Simulation summary

At the DFT (PBEsol) level, a Co-for-Mg substitution (Co_{Mg}) in MgCN2 [R-3m, No. 166] (1/16 substitution) (remark: doubtful: two programs disagree under PBEsol) shows a net spin moment of the cell of 3 μB and a largest spin moment on one atom of 2.460 μB.
According to PBEsol+U, Co substituting for Zn in zinc-blende ZnS [F-43m] (1 in 27) has a net spin moment of the cell of 2.998 μB and a largest spin moment on one atom of 2.549 μB.
At the DFT (PBEsol) level, the neutral Sr vacancy (V_{Sr}) in Sr2CoCuP2 [P-6m2, No. 187] (24-atom simulation cell) (remark: doubtful) shows a net spin moment of the cell of 3.368 μB.
At the DFT (LDA) level, neutral antisite Ca on the I sublattice (Ca_{I}) (site 1 of 2) in Ca2HgI4 [R-3m, No. 166] (28-atom simulation cell) (remark: doubtful) shows a net spin moment of the cell of 0.281 μB and a largest spin moment on one atom of 0.102 μB.
According to DFT (PBEsol), an As-for-O substitution (As_{O}) (2-fold site) in InSeO3F [P21/m, No. 11] (1/12 substitution) has a net spin moment of the cell of 1 μB and a largest spin moment on one atom of 0.414 μB.
At the DFT (r2SCAN) level, a neutral Zn vacancy in TiNi9Zn2 [P4/mmm] (48-atom cell) (remark: doubtful) shows a net spin moment of the cell of 12.51 μB.
According to HSEsol, Sn substituting for Ga in In3GaTeSe3 [R3m] (1 in 4) (remark: doubtful) has a net spin moment of the cell of 0.250 μB and a largest spin moment on one atom of 0.048 μB.
According to r²SCAN+rVV10, neutral H in an interstitial position (H_{i}) in LaCrP2O8 [P-3, No. 147] (36-atom simulation cell) has a net spin moment of the cell of 10 μB and a largest spin moment on one atom of 3.307 μB.
According to DFT (LDA), neutral antisite Sn on the Te sublattice (Sn_{Te}) (next to 1 Ca, 3 Pb and 2 Sn) in CaPb2SnTe4 [P2/m, No. 10] (32-atom simulation cell) (remark: doubtful) has a net spin moment of the cell of 0.288 μB and a largest spin moment on one atom of 0.096 μB.
At the v2-sregTM level, the neutral O vacancy (V_{O}) in SrRuTeO6 [P312, No. 149] (27-atom simulation cell) shows a net spin moment of the cell of 5.986 μB and a largest spin moment on one atom of 1.454 μB.
According to DFT (r2SCAN), Pt substituting for Pb in rock-salt PbSe [Fm-3m] (1 in 16) (remark: doubtful: the moment doesn't fit the electron count, so bands are partly filled on this k-mesh) has a net spin moment of the cell of 0.510 μB and a largest spin moment on one atom of 0.185 μB.
At the optB88-vdW+U level, a Ge-for-Bi substitution (Ge_{Bi}) in MnBi2S4 [I41/amd, No. 141] (1/8 substitution) (remark: doubtful) shows a net spin moment of the cell of 0.000 μB and a largest spin moment on one atom of 4.397 μB.
According to DFT (PBEsol), a Ru-for-P substitution (Ru_{P}) in Ag3PSe4 [Pmn21, No. 31] (1/4 substitution) (remark: doubtful: the moment doesn't fit the electron count, so bands are partly filled on this k-mesh) has a net spin moment of the cell of 0.852 μB and a largest spin moment on one atom of 0.283 μB.
At the r²SCAN+rVV10 level, a Fe-for-Mo substitution (Fe_{Mo}) (site 3 of 4) in Mo2SSe3 [Pmm2, No. 25] (1/8 substitution) shows a net spin moment of the cell of 2 μB and a largest spin moment on one atom of 2.551 μB.
According to OFR2, Pb substituting for In in InAl3BAs5 [R3m] (1 in 4) (remark: doubtful: the moment doesn't fit the electron count, so bands are partly filled on this k-mesh) has a net spin moment of the cell of 0.555 μB and a largest spin moment on one atom of 0.073 μB.
At the r²SCAN+D3(BJ) level, a Si-for-As substitution (Si_{As}) (3-fold site) in As4Se3 [R-3m, No. 166] (1/28 substitution) (remark: doubtful: the moment doesn't fit the electron count, so bands are partly filled on this k-mesh) shows a net spin moment of the cell of 0.557 μB and a largest spin moment on one atom of 0.056 μB.
At the hybrid DFT (HSE06) level, an Al-for-Co substitution (Al_{Co}) in Co3CuS8 [R-3, No. 148] (1/6 substitution) shows a net spin moment of the cell of 4 μB and a largest spin moment on one atom of 1.077 μB.
According to DFT (r2SCAN), a Pb-for-Ir substitution (Pb_{Ir}) in Sr4IrO6 [R-3c, No. 167] (1/4 substitution) has a net spin moment of the cell of 3 μB and a largest spin moment on one atom of 0.645 μB.
According to r²SCAN+D3(BJ), a Sb-for-S substitution (Sb_{S}) in Rb2Zn3S4 [Ibam, No. 72] (1/16 substitution) has a net spin moment of the cell of 1 μB and a largest spin moment on one atom of 0.314 μB.
According to DFT (PBEsol), neutral antisite U on the Cd sublattice (U_{Cd}) in β-UCdO4 (24-atom simulation cell) has a net spin moment of the cell of 4 μB.
According to DFT (r2SCAN), neutral antisite In on the Ni sublattice (In_{Ni}) in LiZrNiIn [F-43m, No. 216] (32-atom simulation cell) (remark: doubtful: the moment doesn't fit the electron count, so bands are partly filled on this k-mesh) has a net spin moment of the cell of 1.717 μB and a largest spin moment on one atom of 0.165 μB.
According to DFT (r2SCAN), an Y-for-Ti substitution (Y_{Ti}) in ramsdellite-type TiO2 (1/8 substitution) has a net spin moment of the cell of 1 μB and a largest spin moment on one atom of 0.732 μB.
According to r²SCAN+rVV10, Ga substituting for Se in Ag2SeO3 [P21/c] (1 in 8) has a net spin moment of the cell of 1 μB and a largest spin moment on one atom of 0.325 μB.
At the DFT (PBEsol) level, Ni substituting for Co in Cr2CoGaO6 [R3] (25% Ni) shows a net spin moment of the cell of 25 μB and a largest spin moment on one atom of 2.445 μB.
According to DFT (PBEsol), a vanadium-for-Ge substitution in stannite Cu2ZnGeTe4 (1/5 substitution) (remark: doubtful) has a net spin moment of the cell of 1.099 μB.
According to DFT (r2SCAN), a neutral Cd vacancy in Fr2CdSe2 [Ibam] (30-atom cell) has a net spin moment of the cell of 2 μB and a largest spin moment on one atom of 0.330 μB.
At the DFT (PBEsol) level, a Mn-for-Cd substitution (Mn_{Cd}) (site 1 of 2) in Mg2BeCdS4 [R3m, No. 160] (1/6 substitution) shows a net spin moment of the cell of 5 μB and a largest spin moment on one atom of 4.059 μB.
At the rev-vdW-DF2+U level, V substituting for Ga in α-Ga2O3 [R-3c] (1 in 16) shows a net spin moment of the cell of 2.001 μB and a largest spin moment on one atom of 1.885 μB.
According to HSEsol, Ti substituting for Hf (site 1 of 2) in Hf2ZrVSe8 [P2/m] (1 in 4) has a net spin moment of the cell of 2.004 μB and a largest spin moment on one atom of 1.506 μB.
At the DFT (r2SCAN) level, a F-for-N substitution (F_{N}) (site 4 of 8) in ZnN6 [C2, No. 5] (dopant: F, 2.78%) shows a net spin moment of the cell of 2 μB and a largest spin moment on one atom of 0.614 μB.
According to r²SCAN+rVV10, a Co-for-Rh substitution (Co_{Rh}) in TiIr6Rh [Fm-3m, No. 225] (1/4 substitution) (remark: doubtful) has a net spin moment of the cell of 1.857 μB.
According to DFT (r2SCAN), a Nb-for-In substitution (Nb_{In}) in zinc-blende InAs [F-43m, No. 216] (dopant: Nb, 25%) has a net spin moment of the cell of 1.938 μB and a largest spin moment on one atom of 1.283 μB.